Computed values

compound & case & method & remark & shortest O–W_surf bond distance [Å] & longest adsorbate–surface O–W bond [Å] & vertical position with respect to the top non-H surface atom prior to adsorption [Å] \\
\hline
pristine tungsten (110) substrate & O atom (bonded to 3 W of the surface; one of 3 alike) of reacted O3 (split into 3 × O (on W)), coverage 0.88 per nm² & r²SCAN+rVV10 & other products may be lower & 2.03 & 2.07 & 1.2 \\